Computed values

amorphous InGaZnO4, H atom (of a hydroxyl; nearest O at 0.983 and 1.70 Å; its O has Zn at 1.96 Å (which has 4 O), Zn at 2.14 Å (5 O), Ga at 2.30 Å (6 O)) at interstitial H (charge +1; as a hydroxyl; nearest metals Ga at 2.5 Å, Zn at 2.5 Å, Zn at 2.7 Å, Ga at 2.8 Å and Ga at 3.0 Å) by r2SCAN (remark: such values missed their lab check, which had only other elements; a learned potential made the glass; includes a lasting rearrangement of the glass) -> ²H quadrupole coupling constant C_Q 0.231 MHz, EFG tensor asymmetry 0.02